First-principles data

crystal & symmetry & case & theory & result \\
\hline
TiAl2 & Cmmm & - & GGA-PBE & density of states within about 0.4 eV of the Fermi level 0.497 states/eV per atom \\
monoclinic NbHfTe$_4$ & No. 10 & - & MS2 & density of states within about 0.4 eV of the Fermi level 0.536 states/eV per atom \\
orthorhombic NbHfB$_4$ & No. 71 & - & r²SCAN & density of states within about 0.4 eV of the Fermi level 0.232 states/eV per atom \\
hexagonal ferrous selenide & - & substitutional As on the Se site, doped with 25% arsenic & PBE+D2 & density of states within about 0.4 eV of the Fermi level 1.121 states/eV per atom; spin polarisation near the Fermi level -45.57 %; net spin moment of the cell 9.063 μB; largest spin moment on one atom 2.461 μB \\
rhombohedral TiNaO$_2$ & No. 160 & substitutional Pb on the Ti site, sublattice concentration 1/7 & DFT-LDA & density of states within about 0.4 eV of the Fermi level 0.432 states/eV per atom \\
MoO3 & Pm-3m & - & GGA-PBEsol & density of states within about 0.4 eV of the Fermi level 0.194 states/eV per atom \\
hexagonal tungsten mononitride & No. 194 & - & GGA-PBE & density of states within about 0.4 eV of the Fermi level 0.409 states/eV per atom \\
tetragonal Ir$_4$KO$_8$ & No. 87 & neutral O-site vacancy (site 2 of 2), cell size N$_{atoms}$ = 26 & GGA-PBE & density of states within about 0.4 eV of the Fermi level 0.528 states/eV per atom \\
ZrTi2N3 & C2/m & - & GGA-PBEsol & density of states within about 0.4 eV of the Fermi level 0.389 states/eV per atom \\
monoclinic Ge$_2$Si$_4$C & No. 8 & - & DFT-LDA & density of states within about 0.4 eV of the Fermi level 0.071 states/eV per atom \\
monoclinic Ta$_2$HfC$_3$ & No. 12 & - & GGA-PBE & density of states within about 0.4 eV of the Fermi level 0.276 states/eV per atom \\
pyrite-type palladium diselenide & - & - & DFT-LDA & density of states within about 0.4 eV of the Fermi level 0.550 states/eV per atom \\
hexagonal SnCu$_2$Mg & No. 194 & substitutional Bi on the Sn site, sublattice concentration 1/6 & GGA-PBEsol & density of states within about 0.4 eV of the Fermi level 0.284 states/eV per atom \\
TaWMoP3 & Cm & C substituting for P (next to 1 Mo, 3 Ta and 2 W), 11.1% C & r²SCAN & density of states within about 0.4 eV of the Fermi level 0.395 states/eV per atom \\
rhombohedral SnGe & No. 166 & - & GGA-PBEsol & density of states within about 0.4 eV of the Fermi level 0.077 states/eV per atom \\
orthorhombic TiHfN$_2$ & No. 59 & neutral Ti-site vacancy, cell size N$_{atoms}$ = 32 & r²SCAN & density of states within about 0.4 eV of the Fermi level 0.343 states/eV per atom \\